Simulation summary

At the PBE+D3(BJ) level, SnInMg2 (No. 65) (remark: doubtful: the k-mesh, or the interpolation on it, may be too coarse) shows a mean density of states in a window of roughly ±0.4 eV centred on E_F of 0.378 states/eV per atom. According to r²SCAN, Nb3Ta5C2N2 (No. 6) has a mean density of states in a window of roughly ±0.4 eV centred on E_F of 0.375 states/eV per atom and an energy of mixing ΔE_mix (reference states: Nb4CN and Ta4CN, both in space group P21/m) of -6.258 meV atom⁻¹.